| formula | space group | case | functional | result |
|---|---|---|---|---|
| BaSrLaTaO6 | R3 | - | PBEsol | polycrystalline longitudinal sound velocity 5.300 km/s; polycrystalline transverse sound velocity 2.695 km/s; Debye temperature ΘD from the average sound velocity 361.0 K |
| In2AlGaS2Se2 | Pm | - | PET-MAD-S 1.6+D3(BJ) (machine-learned potential) | bulk modulus B0 34 GPa |
| Fe2LiIO6 | #146 | - | LDA+U | net spin moment 0.00 μ_B/atom |
| MoYC2 | #194 | at the lattice parameters of ScMoC2 | SG4 | electronic density of states near the Fermi level (within about 0.2 eV) 0.395 states/eV per atom |